First-principles data

anti-ThCr2Si2-type BiLa2O2 by DFT (r2SCAN) -> lowest optical phonon frequency at Γ (imaginary shown as negative) 59.33 1/cm
trigonal ordered Si0.5Ge0.5BiSe3 (P31m, no. 157) by rVV10 -> formation enthalpy -0.4 eV per atom
hexagonal ordered Mo2Sn0.5Ge0.5C (P-6m2, no. 187), with the lattice vectors of Mo4AlGeC2 by hybrid DFT (HSE06) -> density of electronic states g(E) within roughly 0.2 eV on either side of the Fermi level 0.432 states/eV per atom
tetragonal YScV2O8 (yttrium scandium vanadium oxide) (I-4, no. 82), (001)-plane biaxial strain: -0.75% by DFT-PBEsol (remark: without LO-TO splitting) -> highest phonon wavenumber at q = 0 (without LO–TO splitting) 833 1/cm
tetragonal bismuth oxytelluride (I4/mmm, no. 139), (110)-plane biaxial strain: +1.6%, cell clamped out of plane by hybrid DFT (HSE06) -> theoretical energy gap 0.2 eV
rhombohedral AlBP2 (R3m, no. 160), under +1.2% shear between [1-100] and [0001] by DFT (r2SCAN) -> average distance from each atom to its closest neighbor 2.082 angstrom, minimum distance from B to its nearest neighbors 1.972 angstrom, longest B–X distance (X = first-shell neighbor) 2.133 angstrom
tetragonal LiH2N (P-42_1m, no. 113) by DFT (LDA) (remark: doubtful: it relaxed to a cell whose proportions differ from the given one's by over 8%) -> lowest optical phonon frequency at Γ (imaginary shown as negative) 319.1 1/cm
orthorhombic GaIn2Ir3Fe3Ti3 (Imm2, no. 44) by MACE-MPA-0 (machine-learned potential) -> aggregate shear-wave velocity VS 2.326 km/s, Debye temperature from elastic wave velocities 316.6 K
Ti4AuAsC2 (P-6m2) by DFT-PBEsol -> volume per atom 13 Å³/atom
monoclinic In4NSbPAs (Cm, no. 8), uniaxial strain ∥ [010]: +1.5%, transverse dimensions constant by HISS+SOC -> E_strain 2.203 meV per atom, stress along the uniaxial loading direction (positive for tension) 1.912 GPa
Ag2Au3Zn (P4/mmm) by DFT-PBEsol -> density of electronic states g(E) within roughly 0.2 eV on either side of the Fermi level 0.275 states/eV per atom, G_Hill 31.82 GPa, polycrystalline Young's modulus (Hill) 88.96 GPa, C11 194.3 GPa, C12 109.6 GPa, C13 133.2 GPa
rhombohedral Mg2CdHg4S7 (magnesium cadmium mercury sulfide) (R3m, no. 160), (0001)-plane biaxial strain: +1% by PET-MAD-S 1.6+D3(BJ) (machine-learned potential) -> E_strain 1.342 meV per atom, average of the two in-plane principal stresses (tension taken as positive) 0.872 GPa